Simulation summary

compound, space group, case, theory, remark, result
Ni3Cu3Al2, R3m, "Pt substituting for Cu (next to 4 Al, 1 Cu and 3 Ni), 1 in 12", hybrid DFT (HSE06), doubtful: it includes the strain energy of another functional's geometry, substitution energy -1.19 eV
IrCo10Ni3, P3m1, "manganese-on-nickel substitution (site 2 of 3), 11.1% Mn-doped", DFT (PBEsol), -, a 2.504 Å; cell parameter along the c axis 27.86 Å; mean distance between the dopant and its 12 nearest neighbours 2.514 Å; ΔV/V (per-atom volumes) -0.033 %